Within PBEsol on rescaled r²SCAN geometries, vacancy-trapped sulfur in Ir (Fm-3m) (vacancies in equilibrium, under 1 bar each of H2S and H2, if no compound forms) (remark: not checked against measurements) is found to have a log10 of the solubility in S atoms per host atom (100 °C) of -33.3, a log10 of the solubility in S atoms per host atom (400 °C) of -19.1 and a log10 of the solubility in S atoms per host atom (800 °C) of -12.4.
Interstitial S in NiSi (Pnma) (S takes a site of Ni and pushes that atom out, under 1 bar each of H2S and H2, if no compound forms) was studied in RPBE on rescaled r²SCAN geometries (remark: not checked against measurements), where its log10 of the solubility in S atoms per host atom (100 °C) equals -52.2, its log10 of the solubility in S atoms per host atom (400 °C) equals -30.2 and its log10 of the solubility in S atoms per host atom (800 °C) equals -19.8.
Within PBEsol on rescaled r²SCAN geometries, the S interstitial (S_i) in AlRu (Pm-3m) (under 1 bar each of H2S and H2, if no compound forms) (remark: not checked against measurements) is found to have a log10 of the solubility in S atoms per host atom (100 °C) of -40.9, a log10 of the solubility in S atoms per host atom (400 °C) of -24.0 and a log10 of the solubility in S atoms per host atom (800 °C) of -16.0.
Vacancy-trapped sulfur in Cu (Fm-3m) (vacancies in equilibrium, under 1 bar each of H2S and H2, if no compound forms) was studied in r²SCAN+rVV10 on rescaled r²SCAN geometries (remark: not checked against measurements), where its log10 of the solubility in S atoms per host atom (100 °C) equals -10.8, its log10 of the solubility in S atoms per host atom (400 °C) equals -6.6 and its log10 of the solubility in S atoms per host atom (800 °C) equals -4.5.
The S interstitial (S_i) in Pd (Fm-3m) (under 1 bar of S2, if no compound forms) was studied in r2SCAN (remark: not checked against measurements; run without spin, though r2SCAN would give the crystal moments; beyond the dilute limit, so only a formal value), where its log10 of the solubility in S atoms per host atom (100 °C) equals 0.7 and its log10 of the solubility in S atoms per host atom (400 °C) equals -1.9.